Simulation summary

According to r²SCAN, the (001) face of LuIrGe₂ in Immm has an adsorption energy of whole CH4 in r2SCAN of -0.31 eV.
At the PBE level, L12 ZrIr₃ in Pm-3m shows a net magnetic moment of 0.00 μB/atom.